First-principles data

Q: What does r2SCAN meta-GGA give for ZrTe [Fm-3m]?
A: The mass per unit volume is 7.185 g/cm³, the average nearest-neighbor distance ⟨dNN⟩ is 2.935 Å, the length of lattice vector a is 5.870 Å and the minimum Zr–neighbor distance d_min is 2.935 Å.